Computed values

Calculations on the transition state for the gas-phase protolysis reaction MoO$_2$I$_2$ + HCl → MoO$_2$ClI + HI (singlet reaction channel) with ωB97X-D3(BJ) yield a distance between the H and I atoms of the bond being made of 1.76 Å and a Mayer bond order of the forming H-I bond of 0.64.
Calculations on an O atom (in CO; bonded to C) of the adsorbed product of the step Mo(CO)6 → Mo(CO)5* + CO* on adsorbate-free Al(111) (surface coverage 0.91 nm⁻²) with RPBE ΔSCF on r2SCAN+rVV10 geometries (remark: its lab check passed, but had no case like this; the product may have lower forms) yield an O 1s BE (vs. E$_F$, one-point calibration to experiment) of 532.58 eV.
With transition-state theory on ωB97M-V//PBE0-D3(BJ), we obtain for the gas-phase reaction Ge(NEt2)4 → Ge(NHEt)(NEt2)3 + C2H4 (remark: not checked against measurements) a log10 k∞ (s⁻¹) at 200 °C of -16.9, a log10 k∞ (s⁻¹) at 300 °C of -11.6 and a log10 k∞ (s⁻¹) at 400 °C of -7.9.
With TASK on r2SCAN geometries, we obtain for germanium (space group Fd-3m) substitutionally doped with gallium to 6.8×10²⁰ atoms/cm³ (1.56 atomic percent) (regularly spaced neutral dopants, constrained to the pristine r2SCAN cell, no SO coupling, CBM assigned to the L point) (remark: not checked against measurements) a valence band maximum minus Fermi energy for the pristine crystal with an equal number of holes in the rigid-band picture of 0.361 eV and a density of states at E$_F$ with the host bands unperturbed and E$_F$ shifted to give the same hole concentration of 3.1e+21 per eV per cm³.
With LAK ΔSCF on r2SCAN geometries, we obtain for an O atom (bonded to 2 Hf at 2.00 to 2.06 Å and 1 Pt at 2.07 Å; 2.0 Å into the monoclinic HfO2(010) from the electrode's outer plane) in a stack of monoclinic HfO2(010) between Pt(111) electrodes (remark: atoms' shifts narrowly missed their lab check; one small model of the interface; the shift's zero is unsure by a few tenths of an eV) a ΔE$_B$(O 1s) relative to the m-HfO$_2$(010) average taken 3–5.5 Å from the metal electrode of -0.45 eV.
Calculations on an inhibitor layer of chlorotrimethylsilane (bound by SiMe3Cl → SiC3H9* + Cl*) on bare W(110) (1.48 nm² cell, 0.7 molecules per nm²) with r2SCAN+rVV10 (remark: its electronic state is in doubt) yield a mean d_Si-W at the adsorbate-surface interface of 2.71 Å, a mean d_C-W at the adsorbate-surface interface of 2.62 Å, a mean q$_B$ of the largest adsorbed fragment of each molecule of -0.30 e and a change in the cell's dipole moment from the uninhibited surface (positive if its positive end points outward) of 0.59 e Å.
Calculations on an added fluorine atom in amorphous W$_2$N (most favorable site in a single supercell, 2.15, 2.19 and 2.37 Å from nearby W atoms, zero-point energy not included) with RPBE on rescaled r2SCAN geometries (remark: not checked against measurements; the glass itself settled at a site, which makes this unsure; a learned potential made the glass) yield an E$_{sol}$ (most stable site, per atom, vs. F$_2$ gas) of -2.47 eV.
With HSE06, we obtain for the titanium-nitrogen pair ($\mathrm{Ti_{Hf}}$–$\mathrm{N_{i}}$) in m-hafnia (lowest formation energy configuration for each q) (remark: not checked against measurements) a V$_{rel}$ (q = +2, E$_F$ = VBM) of -0.8 Å^3 and a relaxation volume (charge state +2, electron reservoir at the CBM) of -0.7 Å^3.